DFT results

A Si atom (in C2H6Si; bonded to 2 C, and to O of the surface) of the adsorbed product of the step O-SiMe2(NMe2)* + H → O-SiMe2* + HNMe2 (earlier: SiMe2(NMe2)2 binds at O-H and loses NMe2 as HNMe2) on α-cristobalite SiO2(101) with 4.9 Q³ silanols/nm² (surface coverage 0.61 nm⁻²) was studied in r2SCAN+rVV10 (remark: the product may have lower forms), where its shortest Si–C bond equals 1.85 Å, its maximum bond distance r_max(Si–C) equals 1.86 Å, its Si(adsorbate)-O(surface) bond distance equals 1.64 Å and its height above the topmost non-hydrogen atom of the adsorbate-free surface equals 1.4 Å.

A Si atom (in C3H9Si; bonded to 3 C, and to O of the surface) of the adsorbed product of the step SiMe3(NMe2) → SiMe3* + NMe2* on bare (0001)-oriented slab of hexagonal La2O3 (surface coverage 0.83 nm⁻²) was studied in r2SCAN+rVV10 (remark: the product may have lower forms), where its shortest Si–C bond equals 1.86 Å, its maximum bond distance r_max(Si–C) equals 1.87 Å, its Si(adsorbate)-O(surface) bond distance equals 1.65 Å and its height above the topmost non-hydrogen atom of the adsorbate-free surface equals 2.2 Å.